{"compound": "tetragonal SrTiO3", "system": "Mg-Al pair (Mg_Ti–Al_Ti), charge -1, atom: Al with 6 O at 1.80 to 1.95 Å, part of the defect", "method": "PBEsol ΔSCF on r2SCAN geometries", "remark": "such values missed their lab check, which had only other elements", "Al 2p binding energy minus that of aluminum substituting for titanium in charge state -1 [eV]": -0.03}
{"compound": "bare β-Si3N4(0001)", "system": "N atom (bonded to 2 C and Ta) of intact adsorbed Ta(NtBu)(NEt2)3, coverage 0.67 per nm²", "method": "PBEsol ΔSCF on r2SCAN+rVV10 geometries", "remark": "not checked against measurements; the surface is metastable, as it has a lower form", "shift in N 1s binding energy relative to N bonded to 2 C and Ta in gaseous TBTDET [eV]": 1.37}
{"compound": "alpha-cristobalite SiO2 (101) surface carrying 4.9 × 10¹⁴ single silanols/cm²", "system": "gain peak (mostly the antisymmetric C-H stretch of CH3 bonded to C) in the infrared difference spectrum (after less before, reacting groups only, field normal to the surface, 20 cm-1 line width) of the step Hf-O-H* + ZnEt2 → Hf-O-ZnEt* + C2H6 (earlier: HfCl4 binds at O-H and loses Cl as HCl, then H2O replaces the grafted group's Cl with OH, releasing HCl (three times)), 1.6 nm² cell", "method": "r2SCAN+rVV10", "remark": "such values missed their lab check in r2SCAN+rVV10; the product may have lower forms", "ω_harm [cm-1]": 3087}
{"compound": "Cu", "space_group": "Fm-3m", "system": "cleavage through a sheet of Al on Cu sites in the (100) plane, 3.92 Al per nm² or 1 per 4 primitive cells of the plane, neutral cell, cut between atomic planes 1.79 Å apart, with Al in the crystal before cleaving", "method": "DFT (r2SCAN)", "q_Bader(Al) [e]": 1.65, "nearest Al–Cu separation [angstrom]": 2.527}
{"compound": "reaction Ti(N(CH3)2)3(Cp)* → Ti(cyclo[CCHCHCHCH])(N(CH3)2)3* + H* on Si-terminated C54-TiSi2(111) precovered with 8.8 Cl per nm²", "system": "1.82 nm² cell", "method": "harmonic transition-state theory on r2SCAN+rVV10//rev-vdW-DF2", "remark": "the same calculation in rev-vdW-DF2 missed its lab check on clean surfaces' barriers; the surface itself rearranges; counts from the reactant's rearranged layer; the top may be too high, as its layer is in a higher form than the reactant's; may include a further rebuilding of the surface; may be too fast, as any rise to the separated fragments isn't counted", "decadic logarithm of the reactive sticking coefficient at 300 °C in the absence of blocking by the layer": -22.1}
{"compound": "zinc-blende Si0.5Ge0.5", "system": "vacancy-P pair (V_Ge–P_Ge), an ordered alloy, net spin 1 μB at charge 0 and 0 μB at charge -1", "method": "hybrid DFT (HSE06)", "remark": "the same atoms are lower as another defect; it has rearranged away from the named sites", "trap level Et − Ev (0/-) [eV]": 0.52, "trap depth Ec − Et (0/-) [eV]": 0.57}
{"compound": "fluorinated bixbyite In2O3(111), with 10.1 F per nm²", "system": "recoil ejection of InF from the surface, kick along the outward normal to the group InF as a whole with ligands that it shared with its neighbours, which has 2 In-O, 3 In-F and 1 F-In bonds to the surface and whose In lies 1.32 Å below the highest atom, 1.78 nm² cell at 0 K, one trajectory after a recoil of 11.77 eV", "method": "r2SCAN molecular dynamics", "PE gain (t = 14.14 fs) [eV]": 1.26, "PE gain (t = 26.03 fs) [eV]": 2.38, "PE gain (t = 41.62 fs) [eV]": 3.76, "PE gain (t = 57.14 fs) [eV]": 4.63, "PE gain (t = 75.17 fs) [eV]": 5.52, "PE gain (t = 95.58 fs) [eV]": 6.20}
{"compound": "2H-MoSe2", "space_group": "P63/mmc", "system": "interstitial Ar", "method": "DD-RSH-CAM", "shortest Ar–Se bond length, q = 0 [angstrom]": 2.77}
{"compound": "gas-phase abstraction Ti(N(CH3)2)2Cl2 + H → Ti(N(CH3)2)2Cl + HCl", "method": "ωB97X-D3(BJ)", "first reactant's reacting Ti–Cl bond length [angstrom]": 2.23, "BO_Mayer(Ti–Cl) of the reacting bond in reactant 1": 1.03, "Hirshfeld stockholder charge of the first reactant's titanium atom [e]": 0.45}
{"compound": "rutile GeO2", "space_group": "P42/mnm, No. 136", "system": "Zn atom occupying a Ge lattice site (Zn_Ge), net spin 3 μB at charge +1 and 2 μB at charge 0", "method": "hybrid DFT (HSE06)", "remark": "from an extrapolated curve; such barriers missed their lab check, and real ones can be far lower", "hole capture barrier from Marcus theory (initial charge state 0) [eV]": 0.13}
{"compound": "perovskite CaTiO3 with 4 K at Ca sites and 4 Nb at Ti sites among 8 formula units", "system": "one quasi-random cell, stress-free, space group P1", "method": "r2SCAN+rVV10", "remark": "not checked against measurements", "oxygen character of the valence-band-edge states": 0.98, "Nb character of the CBM": 0.59, "Ti character of the CBM": 0.32, "O character of the CBM": 0.07}
{"compound": "polar orthorhombic (Pca21) HfO2 with Y on 6.25% of the cation sites and W on 3.12% of the cation sites", "system": "stress-free, one quasi-random Hf29Y2WO64 cell", "method": "r2SCAN+rVV10", "average QTAIM atomic charge of Y [e]": 2.25, "average QTAIM atomic charge of Hf [e]": 2.73, "average QTAIM atomic charge of W [e]": 3.14, "average QTAIM atomic charge of O [e]": -1.36}